Calculated properties

* ordered AgGaSe₀.₅S₁.₅ (space group P1), P1-ordered, unlike-pair fraction 58%: DFT-PBEsol E_f -0.42 eV atom⁻¹
* N₃TiZr₂ (space group P3̄m1): AM05 (remark: doubtful: it includes the strain energy of another functional's geometry) E_f -1.80 eV atom⁻¹
* GeBi2Sb2S7 (space group P-3m1): rev-vdW-DF2 E_f -0.38 eV atom⁻¹
* HgPbSe₂ (space group P3m1): DFT (LDA) E_f -0.19 eV atom⁻¹